* cubic intermetallic Be₅Fe (space group F4̄3m): LDA magnetic moment per atom 0.19 μB/atom
* cubic intermetallic HfBi (space group P2₁3): HSE12 theoretical band gap 0.00 eV